Relaxed structures from a DFT study of these cases, among others:
- an antiparallel bilayer of CdI2-type ZnBr2 on PtSe2 in AbC AcB stacking; sites lettered from the bottom, anions in capitals, strained to a common lattice
- an antiparallel bilayer of CdI2-type ZnBr2 on PtSe2 in AbC BaC stacking; sites lettered from the bottom, anions in capitals, strained to a common lattice
- an antiparallel bilayer of CdI2-type ZnBr2 on PtSe2 midway between AbC AcB and AbC BaC stacking; sites lettered from the bottom, anions in capitals, strained to a common lattice
- an antiparallel bilayer of CdI2-type ZnBr2 on PtSe2 in AbC CbA stacking; sites lettered from the bottom, anions in capitals, strained to a common lattice
- an antiparallel bilayer of CdI2-type ZnBr2 on PtSe2 sliding from AbC AcB to AbC BaC stacking; sites lettered from the bottom, anions in capitals, strained to a common lattice
- an antiparallel bilayer of CdI2-type ZnBr2 on PtSe2 with its upper layer shifted 1/6 of the cell's long diagonal from AbC CbA stacking; sites lettered from the bottom, anions in capitals, strained to a common lattice
- an antiparallel bilayer of CdI2-type ZnBr2 on PtSe2 with its upper layer shifted 5/12 of the cell's long diagonal from AbC CbA stacking; sites lettered from the bottom, anions in capitals, strained to a common lattice
- an antiparallel bilayer of CdI2-type ZnBr2 on PtSe2 with its upper layer shifted 7/12 of the cell's long diagonal from AbC CbA stacking; sites lettered from the bottom, anions in capitals, strained to a common lattice

They can include metastable forms, forms that only their symmetry keeps from distorting, and reference structures, such as a clean host or a free molecule. Many lattices were held, and may come from another functional.

A free-standing sheet (2 Br and 1 Zn atoms), relaxed in r2SCAN+rVV10:
3
Lattice="3.2476 -1.862 0 3.2476 1.862 0 0 0 17" pbc="T T F"
Br 6.492 0 7.025
Zn 2.165 0 8.5
Br 4.334 0 9.975

A free-standing sheet (2 Br and 1 Zn atoms), relaxed in r2SCAN+rVV10:
3
Lattice="3.2048 -1.8503 0 3.2048 1.8503 0 0 0 17" pbc="T T F"
Br 0 0 7.011
Zn 2.137 0 8.5
Br 4.273 0 9.989

A free-standing sheet (2 Br, 1 Pt, 2 Se and 1 Zn atoms), relaxed in r2SCAN+rVV10:
6
Lattice="3.2048 -1.8503 0 3.2048 1.8503 0 0 0 23" pbc="T T F"
Se 0 0 6.762
Pt 2.137 0 8.081
Se 4.273 0 9.401
Br 4.273 0 13.26
Zn 2.137 0 14.75
Br 0 0 16.239

A free-standing sheet (2 Br, 1 Pt, 2 Se and 1 Zn atoms), relaxed in r2SCAN+rVV10 with the layers' lateral shift held:
6
Lattice="3.2048 -1.8503 0 3.2048 1.8503 0 0 0 23" pbc="T T F"
Se 0.001 0 6.893
Pt 2.138 0 8.212
Se 4.271 0 9.531
Br 5.356 0 13.129
Zn 3.2 0 14.619
Br 1.058 0 16.108

A free-standing sheet (2 Br, 1 Pt, 2 Se and 1 Zn atoms), relaxed in r2SCAN+rVV10:
6
Lattice="3.2048 -1.8503 0 3.2048 1.8503 0 0 0 23" pbc="T T F"
Se 0 0 7.071
Pt 2.137 0 8.392
Se 4.273 0 9.708
Br 0 0 12.952
Zn 4.273 0 14.44
Br 2.137 0 15.929

A free-standing sheet (2 Br, 1 Pt, 2 Se and 1 Zn atoms), relaxed in r2SCAN+rVV10 with the layers' lateral shift held:
6
Lattice="3.2048 -1.8503 0 3.2048 1.8503 0 0 0 23" pbc="T T F"
Se 0 0 7.039
Pt 2.136 0 8.359
Se 4.274 0 9.676
Br 0.532 0 12.984
Zn 4.808 0 14.472
Br 2.672 0 15.961

A free-standing sheet (2 Br, 1 Pt, 2 Se and 1 Zn atoms), relaxed in r2SCAN+rVV10 with the layers' lateral shift held:
6
Lattice="3.2048 -1.8503 0 3.2048 1.8503 0 0 0 23" pbc="T T F"
Se 0 0 7.012
Pt 2.136 0 8.333
Se 4.274 0 9.651
Br 1.074 0 13.01
Zn 5.34 0 14.499
Br 3.201 0 15.988

A free-standing sheet (2 Br, 1 Pt, 2 Se and 1 Zn atoms), relaxed in r2SCAN+rVV10 with the layers' lateral shift held:
6
Lattice="3.2048 -1.8503 0 3.2048 1.8503 0 0 0 23" pbc="T T F"
Se 0.001 0 7.039
Pt 2.136 0 8.359
Se 4.273 0 9.677
Br 1.613 0 12.984
Zn 5.872 0 14.473
Br 3.731 0 15.961

A free-standing sheet (2 Br, 1 Pt, 2 Se and 1 Zn atoms), relaxed in r2SCAN+rVV10:
6
Lattice="3.2048 -1.8503 0 3.2048 1.8503 0 0 0 23" pbc="T T F"
Se 0 0 7.07
Pt 2.137 0 8.39
Se 4.273 0 9.708
Br 2.137 0 12.953
Zn 0 0 14.441
Br 4.273 0 15.93

A free-standing sheet (2 Br, 1 Pt, 2 Se and 1 Zn atoms), relaxed in r2SCAN+rVV10 with the layers' lateral shift held:
6
Lattice="3.2048 -1.8503 0 3.2048 1.8503 0 0 0 23" pbc="T T F"
Se 6.408 0 6.897
Pt 2.136 0 8.216
Se 4.275 0 9.536
Br 3.185 0 13.125
Zn 1.075 0 14.615
Br 5.355 0 16.104

A free-standing sheet (1 Pt and 2 Se atoms), relaxed in rev-vdW-DF2:
3
Lattice="3.2256 -1.8623 0 3.2256 1.8623 0 0 0 17" pbc="T T F"
Se 0 0 7.176
Pt 2.15 0 8.5
Se 4.301 0 9.824

A free-standing sheet (2 Br and 1 Zn atoms), relaxed in rev-vdW-DF2:
3
Lattice="3.2256 -1.8623 0 3.2256 1.8623 0 0 0 17" pbc="T T F"
Br 0 0 7
Zn 2.15 0 8.5
Br 4.301 0 10

A free-standing sheet (2 Br, 1 Pt, 2 Se and 1 Zn atoms), relaxed in rev-vdW-DF2:
6
Lattice="3.2256 -1.8623 0 3.2256 1.8623 0 0 0 23" pbc="T T F"
Se 0 0 6.782
Pt 2.15 0 8.106
Se 4.301 0 9.431
Br 4.301 0 13.214
Zn 2.15 0 14.719
Br 0 0 16.219

A free-standing sheet (2 Br, 1 Pt, 2 Se and 1 Zn atoms), relaxed in rev-vdW-DF2 with the layers' lateral shift held:
6
Lattice="3.2256 -1.8623 0 3.2256 1.8623 0 0 0 23" pbc="T T F"
Se 0.001 0 6.909
Pt 2.152 0 8.234
Se 4.298 0 9.557
Br 5.394 0 13.088
Zn 3.219 0 14.592
Br 1.063 0 16.092

A free-standing sheet (2 Br, 1 Pt, 2 Se and 1 Zn atoms), relaxed in rev-vdW-DF2:
6
Lattice="3.2256 -1.8623 0 3.2256 1.8623 0 0 0 23" pbc="T T F"
Se 0 0 7.101
Pt 2.15 0 8.428
Se 4.301 0 9.747
Br 0 0 12.898
Zn 4.301 0 14.399
Br 2.15 0 15.899

A free-standing sheet (2 Br, 1 Pt, 2 Se and 1 Zn atoms), relaxed in rev-vdW-DF2 with the layers' lateral shift held:
6
Lattice="3.2256 -1.8623 0 3.2256 1.8623 0 0 0 23" pbc="T T F"
Se 0 0 7.058
Pt 2.149 0 8.384
Se 4.302 0 9.705
Br 0.536 0 12.939
Zn 4.839 0 14.442
Br 2.689 0 15.942

A free-standing sheet (2 Br, 1 Pt, 2 Se and 1 Zn atoms), relaxed in rev-vdW-DF2 with the layers' lateral shift held:
6
Lattice="3.2256 -1.8623 0 3.2256 1.8623 0 0 0 23" pbc="T T F"
Se 0 0 7.038
Pt 2.15 0 8.363
Se 4.301 0 9.685
Br 1.081 0 12.96
Zn 5.374 0 14.462
Br 3.221 0 15.962

A free-standing sheet (2 Br, 1 Pt, 2 Se and 1 Zn atoms), relaxed in rev-vdW-DF2 with the layers' lateral shift held:
6
Lattice="3.2256 -1.8623 0 3.2256 1.8623 0 0 0 23" pbc="T T F"
Se 0.001 0 7.058
Pt 2.15 0 8.383
Se 4.3 0 9.706
Br 1.627 0 12.94
Zn 5.909 0 14.443
Br 3.754 0 15.942

A free-standing sheet (2 Br, 1 Pt, 2 Se and 1 Zn atoms), relaxed in rev-vdW-DF2:
6
Lattice="3.2256 -1.8623 0 3.2256 1.8623 0 0 0 23" pbc="T T F"
Se 0 0 7.084
Pt 2.15 0 8.409
Se 4.301 0 9.732
Br 2.15 0 12.914
Zn 0 0 14.416
Br 4.301 0 15.916

A free-standing sheet (2 Br, 1 Pt, 2 Se and 1 Zn atoms), relaxed in rev-vdW-DF2 with the layers' lateral shift held:
6
Lattice="3.2256 -1.8623 0 3.2256 1.8623 0 0 0 23" pbc="T T F"
Se 6.45 0 6.914
Pt 2.15 0 8.238
Se 4.303 0 9.562
Br 3.202 0 13.083
Zn 1.083 0 14.587
Br 5.392 0 16.087

A free-standing sheet (2 Br and 1 Zn atoms), relaxed in optB86b-vdW:
3
Lattice="3.2208 -1.8595 0 3.2208 1.8595 0 0 0 17" pbc="T T F"
Br 0 0 7
Zn 2.147 0 8.5
Br 4.294 0 10

A free-standing sheet (2 Br, 1 Pt, 2 Se and 1 Zn atoms), relaxed in optB86b-vdW:
6
Lattice="3.2208 -1.8595 0 3.2208 1.8595 0 0 0 23" pbc="T T F"
Se 0 0 6.785
Pt 2.147 0 8.111
Se 4.294 0 9.438
Br 4.294 0 13.213
Zn 2.147 0 14.717
Br 0 0 16.216

A free-standing sheet (2 Br, 1 Pt, 2 Se and 1 Zn atoms), relaxed in optB86b-vdW with the layers' lateral shift held:
6
Lattice="3.2208 -1.8595 0 3.2208 1.8595 0 0 0 23" pbc="T T F"
Se 0.001 0 6.911
Pt 2.149 0 8.238
Se 4.292 0 9.563
Br 5.386 0 13.087
Zn 3.215 0 14.59
Br 1.062 0 16.09

A free-standing sheet (2 Br, 1 Pt, 2 Se and 1 Zn atoms), relaxed in optB86b-vdW:
6
Lattice="3.2208 -1.8595 0 3.2208 1.8595 0 0 0 23" pbc="T T F"
Se 0 0 7.097
Pt 2.147 0 8.426
Se 4.294 0 9.748
Br 0 0 12.902
Zn 4.294 0 14.403
Br 2.147 0 15.903

A free-standing sheet (2 Br, 1 Pt, 2 Se and 1 Zn atoms), relaxed in optB86b-vdW with the layers' lateral shift held:
6
Lattice="3.2208 -1.8595 0 3.2208 1.8595 0 0 0 23" pbc="T T F"
Se 0 0 7.057
Pt 2.146 0 8.385
Se 4.296 0 9.708
Br 0.535 0 12.942
Zn 4.832 0 14.444
Br 2.686 0 15.943

A free-standing sheet (2 Br, 1 Pt, 2 Se and 1 Zn atoms), relaxed in optB86b-vdW with the layers' lateral shift held:
6
Lattice="3.2208 -1.8595 0 3.2208 1.8595 0 0 0 23" pbc="T T F"
Se 0 0 7.037
Pt 2.146 0 8.364
Se 4.295 0 9.689
Br 1.08 0 12.962
Zn 5.366 0 14.464
Br 3.217 0 15.963

A free-standing sheet (2 Br, 1 Pt, 2 Se and 1 Zn atoms), relaxed in optB86b-vdW with the layers' lateral shift held:
6
Lattice="3.2208 -1.8595 0 3.2208 1.8595 0 0 0 23" pbc="T T F"
Se 0.001 0 7.056
Pt 2.147 0 8.383
Se 4.294 0 9.708
Br 1.625 0 12.943
Zn 5.9 0 14.445
Br 3.748 0 15.944

A free-standing sheet (2 Br, 1 Pt, 2 Se and 1 Zn atoms), relaxed in optB86b-vdW:
6
Lattice="3.2208 -1.8595 0 3.2208 1.8595 0 0 0 23" pbc="T T F"
Se 0 0 7.08
Pt 2.147 0 8.408
Se 4.294 0 9.733
Br 2.147 0 12.918
Zn 0 0 14.42
Br 4.294 0 15.92

A free-standing sheet (2 Br, 1 Pt, 2 Se and 1 Zn atoms), relaxed in optB86b-vdW with the layers' lateral shift held:
6
Lattice="3.2208 -1.8595 0 3.2208 1.8595 0 0 0 23" pbc="T T F"
Se 6.44 0 6.914
Pt 2.146 0 8.24
Se 4.297 0 9.566
Br 3.197 0 13.084
Zn 1.081 0 14.588
Br 5.385 0 16.087

A free-standing sheet (2 Br and 1 Zn atoms), relaxed in LDA:
3
Lattice="3.1772 -1.8343 0 3.1772 1.8343 0 0 0 17" pbc="T T F"
Br 0 0 7.043
Zn 2.118 0 8.5
Br 4.236 0 9.957

A free-standing sheet (2 Br, 1 Pt, 2 Se and 1 Zn atoms), relaxed in LDA:
6
Lattice="3.1772 -1.8343 0 3.1772 1.8343 0 0 0 23" pbc="T T F"
Se 0 0 6.878
Pt 2.118 0 8.179
Se 4.236 0 9.481
Br 4.236 0 13.205
Zn 2.118 0 14.666
Br 0 0 16.123

A free-standing sheet (2 Br, 1 Pt, 2 Se and 1 Zn atoms), relaxed in LDA with the layers' lateral shift held:
6
Lattice="3.1772 -1.8343 0 3.1772 1.8343 0 0 0 23" pbc="T T F"
Se 0 0 7.007
Pt 2.119 0 8.308
Se 4.235 0 9.609
Br 5.306 0 13.077
Zn 3.173 0 14.537
Br 1.052 0 15.994

A free-standing sheet (2 Br, 1 Pt, 2 Se and 1 Zn atoms), relaxed in LDA:
6
Lattice="3.1772 -1.8343 0 3.1772 1.8343 0 0 0 23" pbc="T T F"
Se 0 0 7.225
Pt 2.118 0 8.53
Se 4.236 0 9.827
Br 0 0 12.858
Zn 4.236 0 14.318
Br 2.118 0 15.774

A free-standing sheet (2 Br, 1 Pt, 2 Se and 1 Zn atoms), relaxed in LDA with the layers' lateral shift held:
6
Lattice="3.1772 -1.8343 0 3.1772 1.8343 0 0 0 23" pbc="T T F"
Se 0 0 7.176
Pt 2.117 0 8.48
Se 4.237 0 9.779
Br 0.529 0 12.906
Zn 4.766 0 14.367
Br 2.648 0 15.823

A free-standing sheet (2 Br, 1 Pt, 2 Se and 1 Zn atoms), relaxed in LDA with the layers' lateral shift held:
6
Lattice="3.1772 -1.8343 0 3.1772 1.8343 0 0 0 23" pbc="T T F"
Se 0 0 7.153
Pt 2.117 0 8.455
Se 4.237 0 9.756
Br 1.066 0 12.931
Zn 5.293 0 14.39
Br 3.172 0 15.847

A free-standing sheet (2 Br, 1 Pt, 2 Se and 1 Zn atoms), relaxed in LDA with the layers' lateral shift held:
6
Lattice="3.1772 -1.8343 0 3.1772 1.8343 0 0 0 23" pbc="T T F"
Se 0.001 0 7.177
Pt 2.118 0 8.479
Se 4.236 0 9.78
Br 1.602 0 12.906
Zn 5.821 0 14.366
Br 3.698 0 15.823

A free-standing sheet (2 Br, 1 Pt, 2 Se and 1 Zn atoms), relaxed in LDA:
6
Lattice="3.1772 -1.8343 0 3.1772 1.8343 0 0 0 23" pbc="T T F"
Se 0 0 7.212
Pt 2.118 0 8.515
Se 4.236 0 9.816
Br 2.118 0 12.871
Zn 0 0 14.331
Br 4.236 0 15.787

A free-standing sheet (2 Br, 1 Pt, 2 Se and 1 Zn atoms), relaxed in LDA with the layers' lateral shift held:
6
Lattice="3.1772 -1.8343 0 3.1772 1.8343 0 0 0 23" pbc="T T F"
Se 6.354 0 7.013
Pt 2.117 0 8.314
Se 4.238 0 9.616
Br 3.161 0 13.07
Zn 1.065 0 14.531
Br 5.306 0 15.988

A free-standing sheet (2 Br, 1 Pt, 2 Se and 1 Zn atoms), relaxed in r2SCAN+rVV10 with the layers' lateral shift held:
6
Lattice="3.2048 -1.8503 0 3.2048 1.8503 0 0 0 23" pbc="T T F"
Se 3.205 1.849 6.957
Pt 2.136 -0.001 8.277
Se 4.273 0.003 9.596
Br 1.074 0.449 13.065
Zn 5.34 0.467 14.555
Br 3.201 0.473 16.043
